With r2SCAN, we obtain for a neutral missing hafnium atom (v$_\text{Hf}$) in HfZr$_2$MoC$_4$ [R3m] (pure-element reservoirs, 32-atom supercell) a formation enthalpy of 8.0 eV.

Calculations on the (110) surface of TiPdZn2 [F-43m] (6.5 Å film) with r2SCAN+SOC yield a surface formation energy of 1.6 J/m2.

Calculations on the (010) surface plane of Fe$_3$B [Pnma] (thickness t = 16.3 Å) with r2SCAN (remark: doubtful) yield a work function Φ of 3.6 eV.

With MACE-MPA-0 (machine-learned potential), we obtain for the (001) surface plane of Cr$_2$Rh$_5$ [C2/c] (thickness t = 10.1 Å) a surface formation energy of 2.5 J/m2.

Calculations on Zr4CoAg [P4/mmm] with PBEsol yield a DOS within ~0.4 eV of E$_F$ of 0.806 states/eV per atom, a spin polarization near E$_F$ of -6.87 % and a largest single-site spin moment (m$_{max}$) of 0.621 μ_B.

With PBEsol, we obtain for Co$_2$Pt$_3$Ni [P4/mmm] a lattice parameter a of 2.663 Å and a c of 21.84 Å.

With PBEsol, we obtain for Sr3Ca4 [I4/mmm] (remark: without LO-TO splitting) a highest optical phonon frequency at Γ of 155 cm^-1.

Calculations on zinc on the gallium site (Zn$_\text{Ga}$) (site 2 of 3) in Mg$_2$CuGa$_8$ [Cmmm] (substitution level 1/24) with HSE06 yield a DOS within ~0.4 eV of E$_F$ of 0.308 states/eV per atom.

Calculations on a neutral Fe vacancy (site 4 of 4) in Mo3RuFe8 [P3m1] (36-atom cell) with r2SCAN (remark: doubtful) yield a DOS within ~0.4 eV of E$_F$ of 1.030 states/eV per atom, a spin polarization near E$_F$ of -10.95 %, a net magnetic moment of the simulation cell (spin only) of 51.01 μ_B and a largest single-site spin moment (m$_{max}$) of 2.491 μ_B.

Calculations on tin on the bismuth site (Sn$_\text{Bi}$) in Li$_2$Mg$_2$BiAs [P$\bar{4}$m2] (12.5% Sn doping) with r2SCAN yield a computed largest spacing between adjacent energy levels near the Fermi level of 0.811 eV and a computed E$_{LUMO}$ − E$_{HOMO}$ of 0.000 eV.

Calculations on YbHO2 [P21/m] with PBE0 (remark: 4f levels left out) yield a computed electronic band gap of 6.5 eV.

With mTASK, we obtain for Ca$_2$CoC [I$\bar{4}$2d] a DOS within ~0.4 eV of E$_F$ of 0.530 states/eV per atom.